Calculated properties

Task: estimate the LDA result for a neutral vacant As site (next to 3 Al and 1 Ga) in Al4GaAs5 (Imm2) (30-atom simulation cell).
Answer: average outward relaxation of the first-neighbor shell around the defect -0.294 Å and largest displacement of a host atom 0.472 Å